According to r2SCAN, Ba7Cd2Zn4Hf4O21 [Cmmm] has an ion-clamped dielectric constant (r²SCAN) of 4.22.